Simulation summary

At the a mean-field microkinetic model on RPBE//rev-vdW-DF2 (worse than guessing on published processes) level, Rh growth on Rh(111) by thermal ALD with cyclopentadienylrhodium dicarbonyl followed by O₂ and then NH₃ (doses: 10 Pa for 2 s then 100 Pa for 10 s then 100 Pa for 10 s, with 5 s purges) (remark: this model missed its lab check; the model has no sink for the precursor's carbon, so any that stays limits growth; self-limited growth) shows a net Rh growth per cycle (300 °C) of 3.9 atoms/nm².